First-principles data

At the PBEsol level, H4PbNCl3 (space group R3, rhombohedral) shows a reciprocal of the direction-averaged inverse hole effective mass of 0.449 m0, an isotropic shear modulus μ (Hill approximation) of 6.60 GPa, a polycrystalline Young's modulus (Hill) of 18.39 GPa, a C11 of 35.38 GPa and a C12 of 25.73 GPa.
According to AM05, CsB2NbO6 (space group R-3m, rhombohedral) has a calculated minimum direct band gap of 2.170 eV.
At the MACE-MPA-0+D3(BJ) (machine-learned potential) level, MgTa2O6 (space group P42/mnm) (-0.8% uniaxial strain along [110]) shows an E_strain of 0.821 meV/atom and a uniaxial stress σ (positive in tension) of -2.863 GPa.
According to r2SCAN+SOC, Ga3Al2N2Sb3 (space group I-4m2, tetragonal) has a DOS within ~0.2 eV of EF of 0.272 states/eV per atom.